[LAK on r2SCAN geometries] Ga₂O₃ with an amorphous structure, O atom (bonded to 3 Ga; 3.24 Å from the defect) at an O vacancy (charge +2; the missing O was bonded to 3 Ga; nearest metals Ga at 2.4 Å, Ga at 2.7 Å, Ga at 2.8 Å, Ga at 3.0 Å and Ga at 3.0 Å) (remark: such values missed their lab check; a learned potential made the glass): C_Q(¹⁷O) = 6.15 MHz
[r2SCAN+rVV10] a 4-atom Au cluster on TiN(111), with a full layer of F in the places of the next N, lowest form found, unreacted with the surface (remark: this method missed its lab check; the intact adatom is only metastable; a larger cell may hold a lower, longer shape; rests on an intact structure that is metastable against reacting with the surface; an idealized termination): cluster binding energy per atom vs. separated adatoms on the surface (positive = bound) = 1.38 eV, energy to remove one atom from the cluster as an isolated adatom = 2.16 eV
[HSE06 hybrid DFT] wurtzite AlN (P63mc), Au on Al's site, charge 0, spin 1, about C1 symmetry, nucleus: N with 3 Al at 1.87 to 1.88 Å and 1 Au at 2.17 Å, 2.17 Å from the atom with the most spin: ¹⁴N principal hyperfine coupling constant (smallest in magnitude) = 2.13 MHz, principal component of A(¹⁴N) with the second-largest magnitude = 3.41 MHz, A(¹⁴N) principal value (largest in magnitude) = 29.3 MHz, core-polarization correction to the ¹⁴N Fermi-contact hyperfine coupling = -9.31 MHz
[r2SCAN-D4/SMD//B3LYP-D4] the aqueous cleavage of the Si-N bond of Si(OSiH3)(NH2)2-NHSiH3 (a cluster model of silicon oxynitride) by water (helped by NH3), 3 further explicit waters, etchant at 1 mol/L, associative path (remark: this method missed its lab check): relative Gibbs energy of the pre-reactive complex (25 °C, separated reactants as zero) = 17.3 kJ mol⁻¹, ΔG of TS1 for Si-O bond formation at 25 °C with respect to the separate reactants = 46.0 kJ mol⁻¹, ΔG of the first intermediate (adduct) vs. separated reactants at 25 °C = 38.6 kJ mol⁻¹, ΔG(IM2) relative to isolated reactants (adduct, T = 25 °C) = 35.4 kJ mol⁻¹, Int3 adduct free energy vs. free reactants (25 °C) = -11.4 kJ mol⁻¹, G_rel of the 4th TS (H transfer, 25 °C, zero at separated reactants) = 32.0 kJ mol⁻¹
[HSE06 on r2SCAN geometries] amorphous InGaZnO_x (In/Ga/Zn molar ratio 4/1/1), In atom (bonded to 5 O; to 6 O without the defect; 2.39 Å from the defect) at an O vacancy (charge 0; the missing O was bonded to 3 In and 2 Zn; nearest metals In at 1.5 Å, In at 2.3 Å, In at 2.4 Å, Zn at 2.4 Å and Zn at 2.5 Å) (remark: such values missed their lab check, which had only other elements; a learned potential made the glass): QCC C_Q for In-115 = -114 MHz
[PBEsol ΔSCF on r2SCAN+rVV10 geometries] hydroxylated m-HfO₂(1̄11) with 2.3 terminal OH, 2.3 bridging OH and 2.3 H₂O per nm², surface Hf atom (bonded to 6 O, and to N of the adsorbate; 2.0 Å below the adsorbate-free surface's top heavy atom) beside intact adsorbed aniline, adsorbate coverage of 0.76 per nm² (remark: its lab check passed, but had no case like this; its calibration, in a metal, may not carry over; less sure for a transition metal in a compound): Hf 4f7/2 core-level binding energy (CLBE, from the surface's pre-adsorption vacuum level, aligned to one measured peak) = 20.67 eV
[HSE06 hybrid DFT] interstitial Cl in amorphous In-Ga oxide (In:Ga = 1:5), at a site where it rests at charge -1 as a chloride ion, with Cl bonded to Ga at 2.51 Å, Fermi level at the conduction band minimum, against ½Cl2 (remark: a learned potential made the glass; not checked against measurements; one site in one model): charged-state formation energy (q = -1) = -1.59 eV
[r2SCAN meta-GGA] magnesium oxide (MgO), rhenium on the magnesium site, μ_tot(q = +1) = 2 μB, μ_tot(q = 0) = 1 μB: offset ΔQ of the potential energy curve minima for charge states +1 and 0 = 1.08 amu^½ Å, max. atomic displacement, +1/0 = 0.10 angstrom